Simulation summary

Ba2Pt4Ga3Al (#115) was studied in r²SCAN, where its Re(ε) at 633 nm equals -9.7 and its dielectric loss factor ε″ at 633 nm wavelength equals 14.